1. tetragonal InTe (space group I4/mcm), Bi substituting for In (4-fold site), 1 in 16: r²SCAN+rVV10 (remark: doubtful: it includes the strain energy of another functional's geometry) ΔE_sub 1.18 eV
2. Na2PbCdCl6 (space group R3), Ag substituting for Na (site 1 of 2), 1 in 8: r²SCAN+SOC (remark: doubtful: it includes the strain energy of another functional's geometry) ΔE_sub 2.94 eV
3. AgP2VS6, antimony dopant on a phosphorus site in a sheet, site fraction 1/4: PET-OMat-S (machine-learned potential) (remark: not the ground state) ΔE_sub 1.33 eV
4. layered lithium trititanate, niobium dopant on a titanium site (site 3 of 3), site fraction 1/12: PBEsol ΔE_sub 1.94 eV
5. orthorhombic NiCoSi4 (space group Pmmn, #59), copper dopant on a cobalt site, site fraction 1/4: r2SCAN (remark: doubtful) ΔE_sub 2.13 eV
6. orthorhombic AlGa5P6 (space group Pmm2, #25), silicon dopant on a phosphorus site (site 1 of 4), site fraction 1/12: SevenNet-0 (machine-learned potential) ΔE_sub 1.54 eV
7. In2AlSb3 (space group Cmc21), Ge substituting for Al, 1 in 4: HSE06 (remark: doubtful: it includes the strain energy of another functional's geometry) ΔE_sub 0.41 eV
8. Co2Al5 (space group P63/mmc), Cu substituting for Co (6-fold site), 1 in 8: PBEsol ΔE_sub 1.46 eV
9. ZrP2S6 (space group P42/m), Sn substituting for P, 1 in 8: SevenNet-0 (machine-learned potential) ΔE_sub 0.74 eV
10. hexagonal Co4WTi (space group P-6m2, #187), hafnium dopant on a titanium site, site fraction 1/6: SevenNet-0 (machine-learned potential) ΔE_sub -0.03 eV
11. monoclinic PbAg2Br4 (space group C2/m, #12), sulfur dopant on a bromine site (2-fold site), site fraction 1/16: WC (remark: doubtful: it includes the strain energy of another functional's geometry) ΔE_sub 1.44 eV
12. KNa2YCl6 (space group R3), Se substituting for Cl (site 1 of 2), 1 in 18: r2SCAN ΔE_sub 3.12 eV